First-principles data

DFT-LDA run on Ruddlesden-Popper form of Sr3Zr2O7, (001) film at -2% biaxial strain, space group Cmc21 (remark: not checked against measurements) finished: energy cost of straining the stress-free cell = 88.2 meV per formula unit, average in-plane stress (tensile positive) = -4.0 GPa
r2SCAN+rVV10 run on Ruddlesden-Popper form of Sr3Ti2O7, (001)-oriented film under 0% biaxial strain, space group I4/mmm (remark: not checked against measurements) finished: energy cost of straining the stress-free cell = 0.0 meV per formula unit, average in-plane stress (tensile positive) = 0.0 GPa
DFT (PBEsol) run on rutile-structured TiO2 with Ti-site co-substitution of 1 Al and 1 Ta per 8-f.u. supercell, most stable candidate in the search, +2% biaxially strained (110) layer with P1 symmetry (remark: not checked against measurements; for one orientation of the dopants) finished: energy cost of straining the stress-free cell = 36.7 meV per formula unit, average in-plane stress (tensile positive) = 8.4 GPa
DFT (PBEsol) run on Ba-doped SrTiO3 perovskite (1 Ba replacing Sr per 4 f.u.), (001) film clamped to the lattice of SrVO3, space group Cmm2 (remark: not checked against measurements; for one orientation of the dopants) finished: energy cost of straining the stress-free cell = 78.0 meV per formula unit, average in-plane stress (tensile positive) = -7.9 GPa, biaxial strain ε (ε > 0 for tension) = -2.74 %
r2SCAN+rVV10 run on Hf-doped SrTiO3 perovskite (1 Hf replacing Ti per 4 f.u.), coherently strained (111) film, biaxial ε∥ = +2%, P1 symmetry (remark: not checked against measurements; for one orientation of the dopants) finished: energy cost of straining the stress-free cell = 46.7 meV per formula unit, average in-plane stress (tensile positive) = 5.9 GPa
DFT (PBEsol) run on Ruddlesden-Popper form of Sr5Ti4O13, (001) film at 0% biaxial strain, space group Ccc2 (remark: not checked against measurements) finished: energy cost of straining the stress-free cell = 0.0 meV per formula unit, average in-plane stress (tensile positive) = 0.0 GPa
r2SCAN+rVV10 run on rock-salt MgO with 2 Be for Mg in 16 formula units, one quasi-random cell, (111) film clamped to the lattice of VN, space group P1 (remark: not checked against measurements) finished: energy cost of straining the stress-free cell = 13.5 meV per formula unit, average in-plane stress (tensile positive) = -7.0 GPa, biaxial strain ε (ε > 0 for tension) = -1.76 %
DFT-LDA run on Ba-doped SrTiO3 perovskite (1 Ba replacing Sr per 4 f.u.), Pm phase, (001) thin film with +2% in-plane biaxial strain (remark: not checked against measurements; functionals give different space groups; for one orientation of the dopants) finished: energy cost of straining the stress-free cell = 36.9 meV per formula unit, average in-plane stress (tensile positive) = 4.7 GPa